crystal & space group & system & functional & remark & result \\
\hline
tetragonal PtCdSb$_{3}$ (platinum cadmium antimonide) & I4mm, #107 & 2D sheet, 1 ML & PBE+D3(BJ) & - & energy of formation 0.19 eV per atom \\
In2GaPAs2 & P3m1 & (11-20) surface, 4.2 Å film & PBEsol & - & ionization potential 5.25 eV \\
InSb3Se3Te3 & - & neutral Te-on-Se antisite (site 1 of 3) in a sheet, 20-atom cell, from the pure elements & MACE-MPA-0 (machine-learned potential) & - & defect formation energy 0.30 eV \\
rhombohedral Mn$_{2}$Pt$_{2}$SnSb (manganese platinum tin antimonide) & R3m, #160 & - & PBE & doubtful: it includes the strain energy of another functional's geometry & energy of formation -0.27 eV per atom \\
tetragonal Ga$_{2}$AlPAs$_{2}$ & I-4m2, #119 & (100)-oriented surface, 4.0 Å thick layer & HSE06@PBE & - & electron affinity 3.41 eV \\
TaNb & Cmme & - & PBE & - & lattice constant a 3.313 Å; lattice constant b 4.687 Å; lattice constant c 9.376 Å; density 12.49 g/cm³; mean distance to the nearest neighbour 2.868 Å; shortest distance between two atoms 2.865 Å \\
MoSeTe & P-3m1 & sheet, 2 layers & rev-vdW-DF2 & - & ionization potential 5.66 eV \\
tetragonal Cs$_{3}$RbCl$_{2}$Br$_{2}$ & I4/mmm, #139 & - & PET-OMAD-S (machine-learned potential) & - & bulk modulus 13 GPa \\